Computed values

According to r2SCAN meta-GGA, an O atom (bonded to 2 Ga and 1 Zn; 2.54 Å from the defect) at an O vacancy holding one H (charge +1; as H on metal; the missing O was bonded to 3 Ga; nearest metals Ga at 1.9 Å, Ga at 2.3 Å, Ga at 2.3 Å, Zn at 2.5 Å and Ga at 3.4 Å) in non-crystalline In–Ga–Zn oxide with [In]:[Ga]:[Zn] = 1:2:1 (remark: not checked against measurements; a learned potential made the glass; without the cell's charged background, about 0.2 eV higher per unit of positive charge; with the core hole its sign may differ) has an initial-state O 1s binding-energy shift (relative to its element's mean in the defect-free film) of 0.35 eV and an initial-state O 1s binding-energy shift (relative to the same atom without the defect) of 0.24 eV. At the PBEsol + Kubo-Greenwood level, chemical (antisite) disorder in niobium trialuminide in #139 (D022 phase, LRO parameter η = 0.75, with 1 fully ordered and 0 fully disordered, no thermal vibrations, isotropic average) (remark: not checked against measurements; may be somewhat high, as the method gives the perfect crystal a resistivity too; the host has few or slow carriers, so it may be off severalfold) shows a residual resistivity of 232 μΩ cm. According to ωB97M-V//r2SCAN+rVV10, the reaction AlCl3(NH3)* + 3 H* (on O) → Al vacancy holding 3 H + AlCl3(NH3)(g) at a top Al atom (originally bonded to 3 O) on bare amorphous Al2O3 (1.11 nm² cell) (remark: not checked against measurements; a state may be metastable; one patch of a glass that a learned potential made) has a desorption energy of the etch product of 2.57 eV. At the r2SCAN meta-GGA level, Al₂O₃/W(100) interface with a thin melt-quenched Al₂O₃ layer on bcc W (layer with 50 atoms nm⁻², mean of 2 structures, cell cross-section 161 Å²) (remark: not checked against measurements; a learned potential made the layer; the bare face reconstructs in this cell) shows a fraction of reflected electrons that keep their in-plane wavevector of 0.51 and a fraction of electrons reflected into another band of 0.41. At the binary-encounter-Bethe (BEB) theory on Hartree-Fock orbitals with an ωB97M-V threshold level, gaseous HfCpBr (name: bromo(cyclopentadienyl)hafnium) (remark: not checked against measurements; Hartree-Fock's electronic state may differ from DFT's; a ground state's spin is unsure; spin-contaminated) shows a total electron-impact ionization cross section at 50 eV of 19.3 Å², a total electron-impact ionization cross section at 70 eV of 19.8 Å², a total electron-impact ionization cross section at 100 eV of 18.8 Å², a total electron-impact ionization cross section at 200 eV of 14.5 Å², a total electron-impact ionization cross section at 500 eV of 8.31 Å² and a total electron-impact ionization cross section at 1000 eV of 5.00 Å². At the LAK on r2SCAN geometries level, an O atom (bonded to 2 In, 1 Ga and 1 Zn; 3.98 Å from the defect) at interstitial H (charge -1; as a hydroxyl; nearest metals In at 2.6 Å, Ga at 2.6 Å, Ga at 3.1 Å, In at 3.3 Å and Ga at 3.4 Å) in underdense amorphous InGaZnO₄ of density 5.53 g/cm³ (remark: such values missed their lab check; a learned potential made the glass; metals trap two of the electrons, and in HSE06 such forms are almost never as stable as charge +1) shows a quadrupole coupling C_Q of ¹⁷O of -2.13 MHz. At the RPBE on rescaled rev-vdW-DF2 geometries level, B out-diffusion at Al-terminated RuAl(100) (1.4 B atoms/nm², from the lowest-energy site at a depth of 2.15–4.3 Å to the lowest-energy site within 2.15 Å below the surface) (remark: not checked against measurements) shows an overall barrier (without zero-point energy) of 1.06 eV. At the RPBE-D3//r2SCAN+rVV10 level, ZnMe2 adsorbed on Si(100)-(2×1), with one H on each dimer atom (non-dissociative adsorption, θ = 0.85 nm⁻²) (remark: not checked against measurements; at best metastable, as a reacted form is lower in r2SCAN+rVV10) shows an adsorption energy (negative if bound) of -0.39 eV. At the ωB97M-V//ωB97X-D3(BJ) level, the gas-phase reaction WCl₅(C₂H₄)⁻ → WCl₄(C₂H₄) + Cl⁻ (remark: not checked against measurements; a ground state's spin is unsure) shows a dissociation energy at 0 K of 2.60 eV. At the r2SCAN meta-GGA level, Si-doped orthorhombic Pbcn Hf₀.₅Zr₀.₅O₂ with 18.8% of cation sites doped (zero stress, one Hf₁₃Zr₁₃Si₆O₆₄ special quasirandom structure (SQS)) (remark: not checked against measurements) shows a shortest edge of the pseudocubic cell of 4.864 Å, a middle edge of the pseudocubic cell of 5.080 Å and a longest edge of the pseudocubic cell of 5.436 Å. At the r2SCAN + Landauer transport level, the Σ59 (553)[1-10] symmetric tilt grain boundary in rock-salt TaC (remark: this method missed its lab check on pure metals' clean boundaries; may not be converged) shows a specific resistance of 1.25 fΩ m², a mean electron reflection probability of 58.6 % and a Landauer conductance per area of 0.4683 ×10¹⁵ S/m². According to r2SCAN meta-GGA, rocksalt lanthanum monoselenide in #225 (cell and coordinates from the r²SCAN meta-GGA) (remark: without dispersion, so weakly bound layers or chains may lie too far apart) has a ballistic conductance per area (across the (001) plane) of 0.586 ×10¹⁵ S/m², a ballistic conductance per area (across the (110) plane) of 0.615 ×10¹⁵ S/m² and a ballistic conductance per area (across the (111) plane) of 0.626 ×10¹⁵ S/m². At the harmonic transition-state theory on RPBE//rev-vdW-DF2 level, the elementary step CH₃CH₂CH₂CH₃* → CH₃CH₂CH₂CH₂* + H* at the N/Ti-terminated (100) surface of TiN shows a log10 of the backward rate constant in s⁻¹ (300 °C, per site at unit coverages) of 8.4 and a log10 of the reaction probability per collision from the gas (300 °C) of -21.1. At the RPBE ΔSCF on r2SCAN+rVV10 geometries level, a C atom (bonded to 2 H and O, and to Ru of the surface) of intact adsorbed HCHO on Ru(0001), with a quarter layer of O in hcp hollows (2×2) (coverage 0.99 per nm²) (remark: not checked against measurements) shows a core-level C 1s binding-energy shift (relative to C bonded to 2 H and O in gaseous HCHO, after adding the adsorbate-free surface's work function) of -5.37 eV. According to RPBE//r2SCAN+rVV10, the reaction OH(surface) + 1/2 Cl2(g) → Cl(surface) + 1/2 O2(g) + 1/2 H2(g) on hydroxylated β-Ga₂O₃(010) surface (5.8 terminal OH nm⁻², 5.8 bridging OH nm⁻²) after substitution of Cl for 5.8 OH nm⁻² (1.37 nm² slab cell) (remark: not checked against measurements) has a mean reaction energy (from zero up to this coverage) of 1.16 eV. At the ωB97M-V/SMD//B3LYP-D4 with 12 explicit outer waters level, the aqueous half-reaction [Ir(OH)4(H2O)2] + H⁺ + e⁻ ⇌ [Ir(OH)3(H2O)3] (remark: the method's mean absolute error on like measurements is 0.19 V) shows a standard reduction potential vs SHE of 1.04 V.